Calculated properties

According to HSE06-D3(BJ)//r²SCAN+rVV10, the reaction O-Sb(OEt)2* + H2O + H2O → O-Sb(OH)(OEt)* + EtOH + H2O (co-reactant's ligand exchange; following O-H* + Sb(OEt)3 → O-Sb(OEt)2* + EtOH; the grafted Sb is bonded to one O of the surface) on α-cristobalite SiO2(101) with 4.9 Q3 silanols (single Si-OH) per nm² (in-plane supercell area 1.63 nm²) (remark: not checked against measurements) has a coadsorption energy of the two molecules prior to reaction (negative when bound) of -1.32 eV, a ΔE_rxn from the separated reactants to the separated products of 0.27 eV, a reaction energy at the most stable site found, from separated reactants to separated products of 0.12 eV, a reaction energy to the adsorbed product state, referenced to the separated reactants, before desorption of -0.51 eV and a combined desorption energy of both gas-phase products of 0.78 eV.